{"formula": "SrZn2Al5", "sg": "Immm", "case": "(010) surface, 18.3 Å film", "xc": "r2SCAN+SOC", "work function [eV]": 4.04}